DFT results

DFT-r2SCAN predicts that H impurity at the hcp Ru (10-11)[1-210] symmetric tilt GB (interstitial, 2.53 solute atoms/nm²) has a smallest distance between an hydrogen atom and any ruthenium atom of 1.91 Å, a Bader partial charge on the H solute of -0.23 e and a normal expansion relative to the clean grain boundary of 0.03 Å.